First-principles data

Compound	Case	Theory	Remark	Stable charge state at the VBM of amorphous In3GaZn2O8 [e]	Defect charge state with the Fermi level at the conduction band edge of amorphous In3GaZn2O8 [e]
oxygen vacancy with 2 incorporated hydrogen atoms near the interface of amorphous Al2O3 on amorphous In3GaZn2O8	0.4 Å into the a-Al2O3 from interface 1	TASK	one site in one model; shallow levels aren't counted; the passivant doesn't stay bonded at the defect	4	2
O vacancy with 2 N in place of 2 O beside it near the interface of amorphous HfO2 on amorphous In3GaZn2O8	0.1 Å into the a-HfO2 from interface 1	HISS	one site in one model; shallow levels aren't counted; the defect moves or rebonds away from this site; includes a wider rearrangement of the stack	4	0.00